First-principles data

Formula; Space group; Case; Method; Remark; Result
Y3Mg3PdAu2; P-62m; 197Au Mössbauer spectrum; r²SCAN; -; "quadrupole splitting (Au) 1.66 mm/s; field gradient Vzz (Au) 15.7 ×10²¹ V/m²; field gradient's asymmetry (Au) 0.00"
inverse perovskite Sr3GeO; Pnma; vacancy on the oxygen sublattice; DD-RSH-CAM; further charges may be stable; "transition level above valence band (+1/0) 0.33 eV; transition level below conduction band (+1/0) 0.33 eV"
HfFeP; Pnma; -; r²SCAN; -; "Neel temperature 518 K; Curie Weiss temperature 211 K; slowest magnon speed 27 km/s"
Mg2RuH4; Cmcm; temp. 300 K; r²SCAN; -; heat capacity weighted anharmonic linewidth percent of frequency 3.5
K2IrBr6; Fm-3m; -; r²SCAN; -; "Curie temperature 143 K; mean field temperature 191 K; Curie Weiss temperature 191 K"
MgIr2Si; Cmcm; -; r²SCAN; -; "quadrupole coupling size (Ir) 83.6 MHz; highest NQR line (Ir) 45.3 MHz"
Fe14NiRh; Cmmm; -; r2SCAN + SOC; -; "magnetic anisotropy constant 0.058 MJ/m³; magnetic anisotropy energy 0.0046 meV per magnetic atom; magnetic anisotropy field 0.061 T; magnetic hardness parameter 0.11; bound on the energy product 114 kJ/m³"
PbUO2(SeO3)2; Pmc21; niobium replacing uranium, at the defect's most favorable μ limit; r2SCAN with HSE06 band edges; -; formation energy with Fermi level in mid gap 1.97 eV
ordered Mg0.2Zn0.8Se; P3m1; electrons; HSE06 + SOC; -; "highest power factor over relaxation time (300 K) 1.5 ×10¹⁰ W/(m K² s); highest power factor over relaxation time (600 K) 3.7 ×10¹⁰ W/(m K² s)"
tantala; Cm; -; r²SCAN; -; "electron polaron mass 10 m_e; hole polaron mass 8.8 m_e"
LaAs2; P21/c; Sn on As's site, site 4e at 0.28 0.62 0.45; DD-RSH-CAM; -; "transition level above valence band (0/-1) 0.11 eV; transition level below conduction band (0/-1) 0.14 eV"
HgMnF6; R-3; -; r2SCAN+U; -; "field gradient Vzz (Hg) -1.32 ×10²¹ V/m²; field gradient's asymmetry (Hg) 0.00; quadrupole coupling size (Hg) 12.4 MHz; highest NQR line (Hg) 6.18 MHz; field gradient Vzz (Mn) -0.188 ×10²¹ V/m²"
CaCoZn3; Cmcm; -; r2SCAN + SOC; -; orbital moments (spins along b, Co) 0.075 μB
amorphous Sc0.9Si0.1O1.55 on Si3Ge; -; -; r²SCAN; "a learned potential made the glass; this method failed its lab check"; "insulator density 3.573 g/cm³; insulator's optical permittivity 3.965"
Pd4Ag4Au; I4/mmm; -; r²SCAN; -; field gradient's asymmetry (Pd) 0.15
LuY3O6; C2; nickel replacing lutetium, Wyck. 2a, frac. coords. 0 0 0, most defect-favoring growth limit; r2SCAN with HSE06 band edges; further charges may be stable; formation energy with Fermi level at valence band top (charge +3) -0.35 eV
V(110) in contact with HfC(110); -; -; r2SCAN+rVV10; -; "work of separation 5.04 J/m²; work of adhesion (at most twice the metal's surface energy) 5.04 J/m²; contact angle 44 degrees"
CoIr2; I4/mmm; -; r2SCAN + SOC; -; "orbital moments (spins along c, Ir) 0.045 μB; orbital moments (spins along a, Ir) 0.042 μB"
Bi2SnSe4; R-3m; -; r2SCAN + SOC; The undoped crystal's own electrons and holes change the coefficient by 10 μV/K or more up to 10¹⁹ per cm³ at 300 K, up to 10²⁰ at 600 K and up to 10²⁰ at 900 K, and the second set's often at heavier doping and lower temperature too. Those values hang on the gap, and on giving electrons and holes the same relaxation time. r2SCAN usually makes a gap too narrow. HSE06 gives these bands a gap of 0.20 eV; undoped Seebeck coefficient (300 K) 9 μV/K
Si0.125Ge0.875/In0.5Al0.5P on ZnSe(110); -; -; HSE06 + SOC; this method failed a lab check: barrier for electrons; electron barrier from the first layer into the second 0.186 eV
LaAu4Al4; P42/nmc; -; r²SCAN; -; "quadrupole coupling size (Au) 197 MHz; highest NQR line (Au) 102 MHz"
Y2Co2Ru; C2/c; -; r2SCAN + SOC; -; "orbital moments (spins along b, Ru) 0.031 μB; orbital moments (spins along [1 0 0.89], Y) -0.007 μB; orbital moments (spins along [1 0 0.89], Co) 0.076 μB; orbital moments (spins along [1 0 0.89], Ru) 0.037 μB"
Gd2RuOsP2O2; P-4m2; 189Os Mössbauer spectrum; r²SCAN; -; "quadrupole coupling (Os) 16.31 mm/s; field gradient Vzz (Os) 22.9 ×10²¹ V/m²; field gradient's asymmetry (Os) 0.00"
amorphous TiO2; -; nickel replacing titanium; HSE06; "this method missed its lab check; a learned potential made the glass; only 2 of 6 sites gave a value"; standard deviation over sites of the vertical level above valence band (charge -1 to 0) 0.12 eV